[HISS] interstitial hydrogen in amorphous indium tin oxide (In:Sn = 1:1) (remark: a learned potential made the glass; not checked against measurements; some of its traps are shallow in r2SCAN, and may ionise in a larger cell): site-to-site variation (standard deviation) of the +1/-1 defect level = 0.29 eV, standard deviation of the (+1/-1) charge transition level over sites, after any downhill hop in each charge state = 0.30 eV
[r2SCAN] Cl on O's site in amorphous Ga-Zn oxide (Ga:Zn = 5:1) (remark: a learned potential made the glass; not checked against measurements): site-to-site variation (standard deviation) of the +1/-1 defect level = 0.34 eV
[HISS] interstitial H in amorphous In-Sn-Zn oxide (In:Sn:Zn = 4:1:1) (remark: a learned potential made the glass; not checked against measurements; some of its traps are shallow in r2SCAN, and may ionise in a larger cell): site-to-site variation (standard deviation) of the +1/-1 defect level = 0.25 eV, standard deviation of the (+1/-1) charge transition level over sites, after any downhill hop in each charge state = 0.25 eV
[r2SCAN] single F-for-O substitution in amorphous-phase Ga₂O₃ (remark: a learned potential made the glass; not checked against measurements): site-to-site variation (standard deviation) of the +1/-1 defect level = 0.18 eV
[DD-PBE0] interstitial hydrogen in amorphous indium silicon oxide (In:Si = 5:1) (remark: a learned potential made the glass; not checked against measurements; some of its traps are shallow in r2SCAN, and may ionise in a larger cell): site-to-site variation (standard deviation) of the +1/-1 defect level = 0.18 eV, standard deviation of the (+1/-1) charge transition level over sites, after any downhill hop in each charge state = 0.19 eV
[r2SCAN] interstitial hydrogen in amorphous indium tungsten oxide (In:W = 5:1) (remark: a learned potential made the glass; not checked against measurements; the RPA puts such levels lower in energy; single trapped electrons weren't searched, and may be lower in hybrids): site-to-site variation (standard deviation) of the +1/-1 defect level = 0.16 eV, standard deviation of the (+1/-1) charge transition level over sites, after any downhill hop in each charge state = 0.16 eV, std. dev. among sites of the +1/-1 transition energy level (only hydride sites kept for q = -1) = 0.17 eV
[r2SCAN] Cl on O's site in amorphous In-Zn oxide (In:Zn = 5:1) (remark: a learned potential made the glass; not checked against measurements; some sites trap no further electrons; some of its traps are shallow in r2SCAN, and may ionise in a larger cell): site-to-site variation (standard deviation) of the +1/-1 defect level = 0.41 eV
[HSE06 (relaxed in HSE06)] vacant O site in amorphous Al–Sn–Zn oxide (Al:Sn:Zn = 1:2:4) (remark: a learned potential made the glass; not checked against measurements; the RPA puts such levels lower in energy): site-to-site variation (standard deviation) of the +2/0 defect level = 0.32 eV, standard deviation of the (+2/0) charge transition level over sites, after any downhill hop in each charge state = 0.26 eV, SD over sites of the +2/0 charge transition level, without a site change between charge states = 0.33 eV
[DD-PBE0] Cl on O's site in amorphous In-Ga-Zn oxide (In:Ga:Zn = 3:2:1) (remark: a learned potential made the glass; not checked against measurements; some of its traps are shallow in r2SCAN, and may ionise in a larger cell): site-to-site variation (standard deviation) of the +1/-1 defect level = 0.27 eV
[HSE06] O-site vacancy in 5:1 In:Ta amorphous oxide (cation atomic ratio) (remark: a learned potential made the glass; not checked against measurements; the RPA puts such levels lower in energy; single trapped electrons weren't searched, and may be lower in hybrids; at some sites another trap is over 1 eV lower): SD over sites of the +2/0 charge transition level, without a site change between charge states = 0.36 eV
[HSE06] vacant O site in amorphous In–W–Zn oxide (In:W:Zn = 3:1:2) (remark: a learned potential made the glass; not checked against measurements; the RPA puts such levels lower in energy; single trapped electrons weren't searched, and may be lower in hybrids; at some sites another trap is over 1 eV lower): SD over sites of the +2/0 charge transition level, without a site change between charge states = 0.34 eV
[HSE06 (relaxed in HSE06)] O-site vacancy in 2:1 In:Ga amorphous oxide (cation atomic ratio) (remark: a learned potential made the glass; not checked against measurements; the RPA puts such levels lower in energy; some of its traps are shallow in r2SCAN, and may ionise in a larger cell; leaves out sites that trap nothing; at some sites another trap is over 1 eV lower): site-to-site variation (standard deviation) of the +2/0 defect level = 0.36 eV